[an independent-particle absorption spectrum (r2SCAN, shifted to HSE06's gap)] tetragonal Ba₂SeO₅ [I4mm]: calculated absorption onset offset E_onset − Eg = 0.79 eV, double refraction for 589 nm light = 0.062, refractive index at 589 nm = 1.82
[an independent-particle absorption spectrum (r2SCAN, shifted to HSE06's gap)] tetragonal Cu₂MgSiTe₄ [I4̄2m]: calculated absorption onset offset E_onset − Eg = 0.12 eV, double refraction for 589 nm light = 0.271, refractive index at 589 nm = 3.61
[an independent-particle absorption spectrum (r2SCAN, shifted to HSE06's gap)] Ba2HfO4 [I4/mmm], gap: HSE06, wavelength: 589, thickness: 500: calculated absorption onset offset E_onset − Eg = 0.41 eV, refractive index at 589 nm = 2.00, double refraction for 589 nm light = 0.041
[an independent-particle absorption spectrum (r2SCAN, shifted to HSE06's gap)] perovskite calcium titanate [Pnma], gap: HSE06, wavelength: 589, thickness: 500: calculated absorption onset offset E_onset − Eg = 0.05 eV, refractive index at 589 nm = 2.31, double refraction for 589 nm light = 0.006 [lab value: refractive index = 2.34 (perovskite, mean index), size of the birefringence = 0.017 (perovskite, at 589 nm)]
[r²SCAN] monoclinic CuGaTeS [Cc], gap: own, wavelength: 1000, thickness: 500: calculated absorption onset offset E_onset − Eg = 0.19 eV, calculated EP at the smallest direct gap = 2.15 eV, refractive index at 1000 nm = 3.03, double refraction for 1000 nm light = 0.013
[an independent-particle absorption spectrum (r2SCAN, shifted to HSE06's gap)] trigonal Ba₃MnTa₂O₉ (barium manganese tantalate) [P3̄m1]: calculated absorption onset offset E_onset − Eg = 1.20 eV, double refraction for 589 nm light = 0.014, refractive index at 589 nm = 2.07
[an independent-particle absorption spectrum (r2SCAN, shifted to HSE06's gap)] tetragonal Ga₂TeS₂ [I4₁md]: calculated absorption onset offset E_onset − Eg = 0.15 eV, double refraction for 589 nm light = 0.009, refractive index at 589 nm = 2.61
[an independent-particle absorption spectrum (r2SCAN, shifted to HSE06's gap)] monoclinic calcium gallium oxide (Ca₃Ga₂O₆) [P2₁], gap: HSE06, wavelength: 205, thickness: 500: calculated absorption onset offset E_onset − Eg = 0.25 eV, refractive index at 205 nm = 2.05, double refraction for 205 nm light = 0.110
[an independent-particle absorption spectrum (r2SCAN+D4, shifted to HSE06's gap)] monoclinic YSb₃Te₆ [P2₁/m]: calculated absorption onset offset E_onset − Eg = 0.22 eV, double refraction for 589 nm light = 0.567, refractive index at 589 nm = 4.94
[an independent-particle absorption spectrum (r2SCAN, shifted to r2SCAN+rVV10's gap)] trigonal In₂Se₃ (indium(III) selenide) [P3̄m1]: calculated absorption onset offset E_onset − Eg = 0.57 eV
[an independent-particle absorption spectrum (r2SCAN, shifted to HSE06's gap)] orthorhombic LaOSe [Cmce]: calculated absorption onset offset E_onset − Eg = 0.98 eV, double refraction for 589 nm light = 0.672, refractive index at 589 nm = 2.80
[an independent-particle absorption spectrum (r2SCAN, shifted to HSE06's gap)] β-HfMo2O8 [C2/c], gap: HSE06, wavelength: 589, thickness: 500: calculated absorption onset offset E_onset − Eg = 0.14 eV, refractive index at 589 nm = 2.23, double refraction for 589 nm light = 0.171
[an independent-particle absorption spectrum (r2SCAN, shifted to HSE06's gap)] zincospiroffite (Zn₂Te₃O₈), gap: HSE06, wavelength: 589, thickness: 500: calculated absorption onset offset E_onset − Eg = 0.00 eV, refractive index at 589 nm = 2.07, double refraction for 589 nm light = 0.155
[an independent-particle absorption spectrum (r2SCAN, shifted to HSE06's gap)] cubic neodymium copper antimonide (Nd₃Cu₃Sb₄) [I4̄3d], gap: HSE06, wavelength: 589, thickness: 500 (remark: 4f levels left out): calculated absorption onset offset E_onset − Eg = 0.27 eV, refractive index at 589 nm = 5.22, double refraction for 589 nm light = 0.000
[r²SCAN] tetragonal TiGe₂O₆ [P4₂/mnm], gap: own, wavelength: 589, thickness: 500: calculated absorption onset offset E_onset − Eg = 1.28 eV, calculated EP at the smallest direct gap = 0.00 eV, refractive index at 589 nm = 2.19, double refraction for 589 nm light = 0.153
[an independent-particle absorption spectrum (r2SCAN, shifted to HSE06's gap)] LaBi7Ti6O24 [P1]: calculated absorption onset offset E_onset − Eg = 0.46 eV, double refraction for 589 nm light = 0.056, refractive index at 589 nm = 2.40